r2SCAN predicts that the (0001) BaSnIr2O6 surface (space group R-3) has a surface energy of 0.83 J/m2.